Simulation summary

Calculations on Au2C2NbTi3 (P3m1, #156) with r2SCAN meta-GGA yield a volume of 14.1 Å³ per atom.